At the PBEsol on HSE06 geometries level, a Sc-for-Hf substitution (Sc_Hf) in polar orthorhombic HfO2 (#29) (charge 0, spin 1/2, about C1 symmetry, nucleus: Hf with 7 O at 2.03 to 2.24 Å, 2.24 Å from the atom with the most spin) (remark: a lower, rearranged state exists; the electron may be partly the host's own) shows a net spin on the atom (in its Voronoi cell) of -0.007 electrons.
At the r2SCAN on HSE06 geometries level, the Si–Y complex (Si_La–Y_La) in A-La2O3 (charge 0, spin 1/2, about Cs symmetry, nucleus: La with 7 O at 2.35 to 2.76 Å, 3.98 Å from the atom with the most spin, mean of 2 alike) (remark: this charge is never the stable one) shows a net spin on the atom (in its Voronoi cell) of 0.008 electrons.
According to r2SCAN on HSE06 geometries, the F–Si complex (F_C–Si_C) in 4H-SiC (4H polytype, charge 0, spin 1/2, on the quasi-cubic site of C and the quasi-cubic site of C, about C1 symmetry, nucleus: C with 4 Si at 1.86 to 1.89 Å, 4.98 Å from the atom with the most spin) has a net spin on the atom (in its Voronoi cell) of 0.023 electrons.
According to PBEsol on HSE06 geometries, a Rh interstitial defect (Rh_i) in diamond cubic Si (#227) (charge +1, spin 1, about Td symmetry, nucleus: Si with 4 Si at 2.33 to 2.40 Å and 1 Rh at 2.48 Å, 2.48 Å from the atom with the most spin, mean of 4 alike) (remark: not a gapped ground state in this method) has a net spin on the atom (in its Voronoi cell) of 0.071 electrons.
According to DD-PBE0 on HSE06 geometries, the W–Y complex (W_Hf–Y_Hf) in ordered Hf0.5Zr0.5O2 (#7) (polar orthorhombic phase, Hf and Zr in alternate (001) planes, charge 0, spin 1/2, about C1 symmetry, nucleus: Zr with 7 O at 2.03 to 2.27 Å, 3.49 Å from the atom with the most spin) has a net spin on the atom (in its Voronoi cell) of 0.003 electrons.
At the DD-PBE0 on HSE06 geometries level, a Mn-for-Zr substitution (Mn_Zr) in m-ZrO2 (charge +1, spin 2, about C1 symmetry, nucleus: Zr with 7 O at 2.04 to 2.28 Å, 3.14 Å from the atom with the most spin) shows a net spin on the atom (in its Voronoi cell) of 0.001 electrons.
At the DFT-HSE06 level, Ru on Ge's site in diamond-cubic Ge (Fd-3m) (at the measured lattice, charge -1, spin 1/2, about C3v symmetry, nucleus: Ge with 4 Ge at 2.45 Å, 6.23 Å from the atom with the most spin, mean of 3 alike) (remark: sensitive to the k-mesh) shows a net spin on the atom (in its Voronoi cell) of 0.022 electrons, a net s spin on the atom (in its PAW sphere) of 0.005 electrons and a net p spin on the atom (in its PAW sphere) of 0.008 electrons.
At the r2SCAN on HSE06 geometries level, the C–Mg complex (C_N–Mg_Al) in wurtzite AlN (charge -1, spin 1/2, about C3v symmetry, nucleus: C with 3 Al at 1.91 Å and 1 Mg at 2.16 Å, part of the defect and with the most spin) shows a net spin on the atom (in its Voronoi cell) of 0.670 electrons.
According to PBEsol on HSE06 geometries, Y on Ti's site next to Y on Ti's site in anatase TiO2 (I41/amd) (charge -1, spin 1/2, about C1 symmetry, nucleus: Y with 6 O at 2.09 to 2.37 Å, part of the defect, 2.37 Å from the atom with the most spin) has a net spin on the atom (in its Voronoi cell) of -0.001 electrons.